DFT results

Crystal & Case & Method & Remark & Reaction energy from total electronic energies [eV] & Free energy of reaction, ΔGr, at 200 °C and a partial pressure of 1 bar for each gas [eV] & Free energy of reaction, ΔGr, at 300 °C and a partial pressure of 1 bar for each gas [eV] & Free energy of reaction, ΔGr, at 400 °C and a partial pressure of 1 bar for each gas [eV] \\
\hline
reaction Mo(PhEt)2(g) + 22 CH3CH(CH3)OH(g) → Mo(s) + 22 CH3C(CH3)O(g) + 16 CH4(g) & PhEt: ethylbenzene & r²SCAN+rVV10//rev-vdW-DF2 & this method missed its lab check, putting depositions too far uphill & 0.36 & -14.25 & -16.83 & -19.40 \\